First-principles data

S at the Σ5 (310)[001] symmetric tilt grain boundary in bcc W, with 1.26 solute atoms per square nanometre / GGA-PBEsol (remark: the same calculation in r2SCAN missed its lab check) / solute segregation energy from its most stable site in bulk W to the most favourable segregation site (negative for exothermic segregation): -2.76 eV
reaction Ni(iPr-amd)* + H* → Ni* + HiPr-amd* on Al-terminated NiAl(100), HiPr-amd: N,N'-diisopropylacetamidine, iPr-amd: N,N'-diisopropylacetamidinate / r2SCAN+rVV10//rev-vdW-DF2 (remark: the same calculation in rev-vdW-DF2 missed its lab check) / barrier height from the separately adsorbed reactants: 1.44 eV
hydroxylated β-Ga₂O₃(010) at a terminal OH coverage of 5.8 nm⁻² and a bridging OH coverage of 5.8 nm⁻², O atom (bonded to O and Ga of the surface; accepting an H bond from O) of reacted atomic O (turned into HO2 (with OH from the slab, on Ga)), surface coverage 0.73 nm⁻² / r2SCAN+rVV10 (remark: other products may be lower) / O–O bond length to the surface: 1.46 angstrom / O(adsorbate)-Ga(surface) bond distance: 1.88 angstrom / H···A distance as acceptor A in O–H···A: 1.98 angstrom / vertical distance above the highest heavy atom of the adsorbate-free surface: -0.3 angstrom
V_O–F complex near the interface of SiO₂ with Si(001), model 3, within non-crystalline SiO₂, 5.6 Å from interface no. 1 / r²SCAN (remark: one site in one model; shallow levels aren't counted) / most stable defect charge state with the Fermi energy at the top of the silicon valence band: 1 e / stable charge state at the Si CBM: 0.00 e
gaseous Cr(CO)4(CNMe), name: tetracarbonyl(methyl isocyanide)chromium / G0W0@ωB97X-D3(BJ)//ωB97X-D3(BJ) (remark: not checked against measurements) / binding energy of occupied level 13 counted down from the HOMO, degenerate levels counted once: 16.9 eV / binding energy of occupied level 14 counted down from the HOMO, degenerate levels counted once: 17.9 eV / binding energy of occupied level 15 counted down from the HOMO, degenerate levels counted once: 18.3 eV / binding energy of occupied level 16 counted down from the HOMO, degenerate levels counted once: 18.9 eV / binding energy of occupied level 17 counted down from the HOMO, degenerate levels counted once: 18.9 eV / binding energy of occupied level 18 counted down from the HOMO, degenerate levels counted once: 25.4 eV
CH2CH2OH adsorbed on Ru(0001) precovered with 5.9 CH3 per nm², 1.02 nm² cell / rev-vdW-DF2 (remark: this method missed its lab check on clean surfaces) / E_form (ref. CH₄(g), H₂O(g), H₂(g)): 1.53 eV / ΔE_ads relative to the clean surface (positive = weaker adsorption): 0.34 eV
Br-covered Al(100) at a coverage of 3.1 Br atoms/nm², starting from the clean surface, reaction 1/2 Br2(g) → Br(surface), A = 1.27 nm² per surface cell / RPBE//r2SCAN+rVV10 (remark: r2SCAN+rVV10 missed its lab check; a rebuilt layer, which a real surface needn't reach) / mean ΔE_rxn from zero up to this coverage: -1.61 eV / mean differential reaction energy over the coverage step from 0.8 per nm² to this coverage: -1.67 eV
LiF (space group Fm-3m), in shear on (110) along [1-10], other stresses relaxed / r²SCAN (remark: past the first instability in r2SCAN) / effective elastic constant of the slowest sound wave at shear strain γ = 14%: 24.4 GPa / effective elastic constant of the slowest sound wave at shear strain γ = 21%: 8.0 GPa
monoclinic HfO₂(1̄11) after fluorination to a coverage of 18.3 F/nm², one impact of a neutral 5 eV F atom, incidence normal to the surface, impact site 0.1 Å from the uppermost Hf atom, passing 0.54 Å from F sitting 1.8 Å above the top and 0.10 Å from Hf sitting at the top, target at 0 K, depths relative to the host's topmost atom, positive down / r2SCAN molecular dynamics (remark: one trajectory, not a mean) / distance from the impinging particle to its closest neighbor after 73.8 fs of simulation time: 2.37 angstrom / distance from the impinging particle to its closest neighbor after 92.6 fs of simulation time: 1.84 angstrom / distance from the impinging particle to its closest neighbor after 121 fs of simulation time: 2.21 angstrom / distance from the impinging particle to its closest neighbor after 148 fs of simulation time: 1.82 angstrom / distance from the impinging particle to its closest neighbor after 190 fs of simulation time: 2.17 angstrom / distance from the impinging particle to its closest neighbor after 229 fs of simulation time: 1.94 angstrom
gas-phase abstraction Co(Me-amd)2 + OH → Co(CH3NC(CH2)NCH3)(Me-amd) + H2O, Me-amd: N,N'-dimethylacetamidinate / ωB97X-D3(BJ) / activation entropy at 298 K and 1 bar (from separated reactants, quintet path): -143.2 J/(mol K) / zero-point contribution to the activation enthalpy (from separated reactants, quintet path): -4.0 kJ/mol
aniline adsorbed on GaN(10-10), with one F on each top Ga and one H on each top N, coverage 1.01 per nm², intact / r2SCAN+rVV10 (remark: not checked against measurements) / E_ads (negative for stable adsorption): -0.96 eV
amorphous In-Ga oxide (In:Ga = 1:2), O atom (bonded to 1 In and 2 Ga; 1.80 Å from the defect) at interstitial H (charge +1; as a hydroxyl; nearest metals Ga at 2.4 Å, Ga at 2.5 Å, In at 2.5 Å, Ga at 2.6 Å and In at 2.8 Å) / LAK on r2SCAN geometries (remark: such values missed their lab check; a learned potential made the glass; the sign means little, as η is near 1) / ¹⁷O quadrupole coupling constant (C_Q): 3.53 MHz
α-cristobalite SiO₂(101) slab with single (Q3) silanols at a coverage of 4.9 nm⁻², adsorbed product of the step O-H* + O-WF5* → (O)2WF4* + HF (earlier: WF6 binds at O-H and loses F as HF), surface coverage 0.61 nm⁻² / r2SCAN on r2SCAN+rVV10 geometries (remark: the product may have lower forms) / adsorption-induced vacuum level shift ΔE_vac (relative to the surface without adsorbate): 0.32 eV
ZnO, Cu_Zn–Al_Zn, charge 0, C1 symmetry, local vibrational mode: the 2nd highest of 7, mainly a stretch of O-Al / r²SCAN (remark: its lab check passed, but had no case like this; the structure may be metastable in r2SCAN) / change in harmonic vibrational frequency on ¹⁸O labelling of one ¹⁶O lying 1.79 Å from the Al of the defect: -9.6 cm^-1
interstitial H in amorphous In-W-O with an In/W atomic ratio of 5/1, q = +1, O–H group with O–In = 2.08, 2.12 Å and H···O = 1.7 Å to the next O / r²SCAN (remark: a learned potential made the glass; this method's wavenumbers just missed their lab check) / harmonic O–H stretch wavenumber: 3207 cm^-1 / O-H bond length: 0.989 angstrom / q_Bader(H): 0.64 e
θ-Al₂O₃, V_O, 3-fold Al-coordinated O site, mean distance 1.79 Å, total magnetic moment 0 μB for q = 0 and 1 μB for q = -1 / HISS (remark: such values missed their lab check) / E_rel (q = 0, from the q = -1 geometry): 1.34 eV / Huang–Rhys factor for lattice relaxation after the charge-state change -1 → 0, evaluated in charge state 0: 20 / effective harmonic phonon energy of the q = 0 potential energy curve in the 0/-1 configuration coordinate diagram: 60 meV / E_rel (q = -1, from the q = 0 geometry): 1.28 eV / Huang–Rhys factor for lattice relaxation after the charge-state change 0 → -1, evaluated in charge state -1: 19 / effective harmonic phonon energy of the q = -1 potential energy curve in the 0/-1 configuration coordinate diagram: 61 meV
amorphous In-Zn oxide (In:Zn = 1:1), O atom (bonded to 3 In and 1 Zn; 3.72 Å from the defect) at interstitial H (charge -1; as H on metal; nearest metals Zn at 1.7 Å, Zn at 1.7 Å, Zn at 2.1 Å, In at 3.4 Å and Zn at 3.5 Å) / r²SCAN (remark: such values missed their lab check; a learned potential made the glass; usually not the lowest form at this charge; includes a lasting rearrangement of the glass; the sign means little, as η is near 1) / ¹⁷O quadrupole coupling constant (C_Q): 2.28 MHz / quadrupolar asymmetry parameter ηQ: 0.93
V₂N (space group P3̄1m), vacancy-mediated Bi diffusion, at a V lattice site with a paired V vacancy, rich limits bounded by the pure elements or by spontaneously forming vacancies, no competing compounds included / optB86b-vdW on r2SCAN geometries (remark: the same calculation in r2SCAN missed its lab check; diffusion in real samples may be far faster) / activation energy of diffusion with equilibrium vacancies, V-rich: 3.47 eV / activation energy of diffusion with equilibrium vacancies, N-rich: 1.82 eV
GaP, O_P–N_P, charge 0, spin 1/2, about Cs symmetry, nucleus: N with 4 Ga at 2.02 to 2.05 Å, part of the defect, 2.05 Å from the atom with the most spin / PBEsol on HSE06 geometries / ¹⁴N isotropic hyperfine coupling constant: 33.6 MHz / ¹⁴N anisotropic hyperfine constant b (A∥ = a + 2b): 2.67 MHz / CQ(¹⁴N): -0.29 MHz / site spin magnetisation (Voronoi-cell integration): 0.071 electrons
bixbyite Y₂O₃, Sn_Y, 6-fold O-coordinated Y site, mean distance 2.28 Å, total magnetic moment 0 μB for q = -1 and 1 μB for q = -2 / DD-r2SCAN (remark: one charge is never the lowest (negative U); from an extrapolated curve; such barriers missed their lab check, and real ones can be far lower) / classical activation energy for electron capture at charge -1, from the CC diagram: 0.13 eV / non-radiative electron-capture barrier by Marcus theory, starting from charge state -1: 0.11 eV
oxygen vacancy with incorporated sulfur near the interface between amorphous HfO₂ and the amorphous In₂O₃ beneath it, within non-crystalline In₂O₃, 0.6 Å from interface no. 1 / TASK (remark: one site in one model; the glass itself may hold the carrier; the passivant doesn't stay bonded at the defect; includes a wider rearrangement of the stack; the same calculation in HSE06 missed its lab check) / Fermi level above the amorphous In₂O₃ VBM at which charge states +6 and 0 have equal formation energy: 1.06 eV
Sn at the Σ9 (114)[11̄0] symmetric tilt boundary in face-centred cubic Ir, substitutional at Ir site, 3.19 solute atoms/nm² / r2SCAN + Landauer transport (remark: this method missed its lab check on pure metals' clean boundaries; a lower structure may exist; may not be converged) / change in specific resistance relative to the clean grain boundary: 0.060 fΩ m² / Sharvin-corrected specific resistance: 0.610 fΩ m² / R̄: 55.6 % / specific Landauer conductance (per unit area): 0.9105 ×10¹⁵ S/m²
HI adsorbate on Si-terminated Mo₃Si(110) bearing 6.7 I atoms nm⁻², lateral cell area: 1.35 nm² / RPBE//rev-vdW-DF2 (remark: the same calculation in rev-vdW-DF2 missed its lab check on clean surfaces) / adsorption energy (negative values indicate binding): 0.05 eV
non-crystalline In–Ga–Zn oxide with [In]:[Ga]:[Zn] = 2:1:3, O atom (bonded to 1 In, 1 Ga and 2 Zn at 1.87 to 2.21 Å), defect-free, melt-quenched sample 4 / HSE06 on r2SCAN geometries (remark: such values missed their lab check; a learned potential made the glass) / ¹⁷O quadrupole coupling constant (C_Q): -2.37 MHz